Relaxed structures from a DFT study of the reaction SiH3SiH2* → SiH3* + SiH2* on Si-terminated Mo3Si(110) precovered with 4.4 Cl per nm²

They can include metastable forms and reference structures, such as a clean host or a free molecule. Learned potentials proposed many of the starting structures, and made any amorphous part.

A slab (Cl6Mo48Si24), relaxed in rev-vdW-DF2 with the first 32 atoms held:
78
Lattice="11.9807 0 0 -3.9936 11.2955 0 0 0 22.5" pbc="T T F"
Si 5.99 0 6
Si 9.984 1.412 6
Si 1.997 2.824 6
Si 5.99 4.236 6
Si -1.997 5.648 6
Si 1.997 7.06 6
Si 5.99 8.472 6
Si -1.997 9.884 6
Mo 0.499 0.706 6.865
Mo 3.494 0.706 6.865
Mo -0.499 3.53 6.865
Mo 8.486 3.53 6.865
Mo 4.493 6.354 6.865
Mo 7.488 6.354 6.865
Mo 0.499 9.178 6.865
Mo 3.494 9.178 6.865
Mo 7.987 0.706 7.729
Mo 5.99 2.118 7.729
Mo 3.994 3.53 7.729
Mo 1.997 4.942 7.729
Mo 0 6.354 7.729
Mo -1.997 7.766 7.729
Mo 7.987 9.178 7.729
Mo 5.99 10.589 7.729
Mo 1.498 2.118 8.594
Mo 10.483 2.118 8.594
Mo 6.489 4.942 8.594
Mo 9.485 4.942 8.594
Mo 2.496 7.766 8.594
Mo 5.491 7.766 8.594
Mo -1.498 10.589 8.594
Mo 1.498 10.589 8.594
Si 0 0.011 9.433
Si 3.983 1.42 9.435
Si 7.997 2.828 9.433
Si 3.987 5.656 9.429
Si 7.999 7.052 9.435
Si 0.01 8.469 9.428
Si 3.988 9.876 9.429
Si 0.007 4.246 9.467
Mo 9.428 0.626 10.321
Mo 6.546 0.797 10.312
Mo 5.431 3.444 10.32
Mo 2.521 3.623 10.337
Mo -1.418 6.41 10.338
Mo -2.557 9.092 10.32
Mo 6.557 9.262 10.312
Mo 1.441 6.273 10.38
Mo 1.982 0.68 11.121
Mo 7.968 4.92 11.121
Mo 6.005 6.373 11.103
Mo 4.004 7.788 11.135
Mo 2.014 9.194 11.135
Mo 0.013 10.609 11.103
Mo -0.01 2.106 11.175
Mo 9.976 3.517 11.174
Mo 3.598 5.138 12.033
Mo -0.347 7.93 12.034
Mo 4.431 1.959 12.075
Mo 7.524 2.186 12.123
Mo 8.357 7.655 12.075
Mo 4.452 10.532 12.107
Mo 7.539 10.646 12.124
Mo 0.37 4.759 12.316
Si 6.042 0.054 12.69
Si 9.928 1.333 12.699
Si 1.987 2.83 12.677
Si 5.989 4.19 12.697
Si -1.988 5.639 12.676
Si 6.024 8.538 12.69
Si -2.041 9.868 12.697
Si 2.023 7.095 12.834
Cl 3.132 2.13 14.403
Cl 4.803 5.043 14.376
Cl 8.955 6.487 14.401
Cl -0.84 9.037 14.377
Cl 0.329 4.705 14.693
Cl 2.35 7.558 14.868
